{"compound": "a-InGaZnO₄ (cooling rate 270 K/ps)", "system": "O vacancy (charge +1; the missing O was bonded to 2 In, 1 Ga and 1 Zn; nearest metals In at 1.9 Å, Zn at 2.3 Å, In at 2.8 Å, Ga at 3.3 Å and Ga at 3.4 Å)", "method": "hybrid DFT (HSE06)", "remark": "not checked against measurements; a learned potential made the glass; it may ionize in a larger cell", "energy relative to the average of the two neighboring charge states (positive if this form is never stable) [eV]": 0.19}
{"compound": "gallium zinc oxide (amorphous, 1 Ga per 5 Zn)", "system": "O vacancy (charge +1; the missing O was bonded to 1 Ga and 2 Zn; nearest metals Zn at 1.5 Å, Zn at 1.8 Å, Ga at 2.9 Å, Zn at 3.0 Å and Zn at 3.5 Å)", "method": "hybrid DFT (HSE06)", "remark": "not checked against measurements; a learned potential made the glass; it may ionize in a larger cell", "energy relative to the average of the two neighboring charge states (positive if this form is never stable) [eV]": 0.54}
{"compound": "amorphous In-Ga-Zn-O (In:Ga:Zn = 1:2:1)", "system": "O vacancy holding two H (charge +1; as H2; the missing O was bonded to 1 In, 1 Ga and 1 Zn; nearest metals Ga at 2.0 Å, Zn at 2.0 Å, In at 2.9 Å, Ga at 3.1 Å and Ga at 3.2 Å)", "method": "hybrid DFT (HSE06)", "remark": "not checked against measurements; a learned potential made the glass", "energy relative to the average of the two neighboring charge states (positive if this form is never stable) [eV]": 1.45}